Simulation summary

1. Ni2B(110) [I4/mcm] deposited on Hf5Te4(110) [I4/m]: r2SCAN+rVV10 W_sep 2.64 J m-2, shortest nearest-neighbour distance across the interface 2.37 angstrom, contact potential difference V_CPD 1.28 eV
2. PbSe(100) [Fm-3m] deposited on CaAgAs(10-10) [P-62m], lattice match 2: r2SCAN+rVV10 W_sep 1.03 J m-2, shortest nearest-neighbour distance across the interface 2.70 angstrom, interface dipole potential step ΔV -0.161 eV
3. Ag(111)/baddeleyite-structured ZrO2(111): r2SCAN+rVV10 (remark: this method failed a lab check: a work of adhesion's change between two substrates) W_sep 0.680 J m-2, min(W_sep, 2γ_metal) 0.679 J m-2, Young–Dupré contact angle 117 degrees; vs experiment: Ag on ZrO2: work of adhesion = 0.43 J/m² (liquid metal)
4. Sb2S3(100) [Pnma] deposited on Ba3As2O8(01-12) [R-3m]: r2SCAN+rVV10 W_sep 0.469 J m-2, shortest nearest-neighbour distance across the interface 2.24 angstrom, interface dipole potential step ΔV 1.01 eV
5. P63/mmc TaS2(0001) on R-3m NaInSe2(10-14): r2SCAN+rVV10 (remark: this method failed a lab check: work of separation) W_sep 0.336 J m-2
6. PtSn(10-10) [P6_3/mmc] deposited on Li2AgSb(110) [F-43m]: r2SCAN+rVV10 (remark: this method failed a lab check: work of separation) W_sep 1.19 J m-2
7. Sn(110) [I4_1/amd] deposited on CdSe(10-10) [P6_3mc]: r2SCAN+rVV10 (remark: this method failed a lab check: work of separation) W_sep 0.537 J m-2
8. LaCuO3(01-12) [R-3c] deposited on BaTiO3(100) [Amm2], lattice match 2: r2SCAN+rVV10 (remark: this method failed a lab check: work of separation) W_sep 3.04 J m-2
9. ScGe(111) [Cmcm] deposited on Hf2Si(101) [I4/mcm]: r2SCAN+rVV10 W_sep 3.41 J m-2, shortest nearest-neighbour distance across the interface 2.58 angstrom, contact potential difference V_CPD 0.720 eV
10. Pn-3m Ag2O(110) on I-42d CuInSe2(110): r2SCAN+rVV10 W_sep 1.08 J m-2, shortest nearest-neighbour distance across the interface 2.05 angstrom, interface dipole potential step ΔV 0.0325 eV
11. AlInAs2(100) [P-4m2] [zincblende (110)] deposited on InGa3N4(010) [Cm] [wurtzite (11-20)]: r2SCAN+rVV10 W_sep 1.56 J m-2, shortest nearest-neighbour distance across the interface 1.82 angstrom, interface dipole potential step ΔV 0.309 eV
12. Pm-3m MgAu(100) on Pnma NiSi(001), fit 3: r2SCAN+rVV10 W_sep 2.66 J m-2, shortest nearest-neighbour distance across the interface 2.33 angstrom, contact potential difference V_CPD 0.240 eV
13. PbTiO3(100) [P4mm] deposited on BaTiO3(11-20) [R3m]: r2SCAN+rVV10 W_sep 1.28 J m-2, shortest nearest-neighbour distance across the interface 1.90 angstrom, interface dipole potential step ΔV 0.516 eV
14. SrZn2P2(0001) [P-3m1] deposited on KPrS2(0001) [R-3m]: r2SCAN+rVV10 W_sep 0.350 J m-2, shortest nearest-neighbour distance across the interface 3.29 angstrom, interface dipole potential step ΔV 1.83 eV
15. Ti3O(0001) [P-31c] deposited on CaIn2P2(0001) [P6_3/mmc]: r2SCAN+rVV10 (remark: this method failed a lab check: work of separation) W_sep 2.85 J m-2
16. Fm-3m Al(111) on R-3m Cs2O(0001): r2SCAN+rVV10 (remark: this method failed a lab check: work of separation) W_sep 0.423 J m-2